DFT results

With DFT (r2SCAN), we obtain for the (311) facet of NaCl-type ScO a work function of 2.9 eV.

With DFT (r2SCAN), we obtain for YAB (YAl₃(BO₃)₄) a depth of the self-trapped hole's level of 2.44 eV and a hole self-trapping energy of 0.997 eV.

Calculations on the (211) facet of TaMn (Pm-3m, No. 221) (without spin polarization) with DFT (r2SCAN) yield a surface energy of 3.6 J/m².

With the study of a defect (r2SCAN+rVV10, against HSE06's band edges), we obtain for Pb-site Au (Au(Pb)) in beta-PbO a defect's formation energy in mid-gap, under the growth that favours it of 1.95 eV.

Calculations on TaRu₄Zn₃ (P4/mmm, No. 123) (without spin polarization) with DFT (r2SCAN) yield a bulk modulus of 227 GPa.

Calculations on SmIrIn₂ (Cmcm, No. 63) with r2SCAN+rVV10 yield a bulk modulus of 104 GPa.

Calculations on WNi₆Zn (P4/mmm, No. 123) with DFT (r2SCAN) yield a bulk modulus of 228 GPa.

Calculations on Zr3GeC2 (P63/mmc) with DFT (r2SCAN) yield a net moment of 0.0 μB per atom.